Computed values

compound	space group	case	theory	remark	activation energy for Al-vacancy-mediated diffusion at equilibrium under Os-rich conditions, referenced to the most stable site [eV]	activation energy for Al-vacancy-mediated diffusion at equilibrium under Al-rich conditions, referenced to the most stable site [eV]
cubic intermetallic OsAl	Pm3̄m	Ta solute, rich limits set by the pure elements or spontaneous vacancies, ignoring other compounds	PBEsol on r2SCAN geometries	the same calculation in r2SCAN missed its lab check	7.26	7.96